Simulation summary

| Compound | Method | Remark | Intrinsic activation energy of the surface step, from the adsorbed reactant [eV] |
|---|---|---|---|
| CH3NHC(ads) → CH3NC(ads) + H(ads) on the Ru(0001) surface | optB88-vdW//rev-vdW-DF2 | the same calculation in rev-vdW-DF2 missed its lab check | 1.19 |
| the reaction MoH2(cyclo[C(CHCH3)CHCHCHCH])(EtCp)* → MoH2(EtCp)* + cyclo[C(CHCH3)CHCHCHCH]* on Mo(110) | r2SCAN+rVV10//rev-vdW-DF2 | the same calculation in rev-vdW-DF2 missed its lab check | 0.25 |